| formula | method | Sc height above the topmost atoms of the clean surface [angstrom] | deviation of the scandium atom from the regular lattice position [angstrom] | distance from the scandium atom to its nearest silicon neighbor [angstrom] | distance from the scandium atom to its nearest tantalum neighbor [angstrom] | Bader effective charge of Sc [e] | Δr_max (host atoms) [angstrom] |
|---|---|---|---|---|---|---|---|
| single Sc_Si defect 4.2 Å beneath the Si-terminated TaSi2(10-12) surface | rev-vdW-DF2 | -4.04 | 0.14 | 2.67 | 2.79 | 1.23 | 0.34 |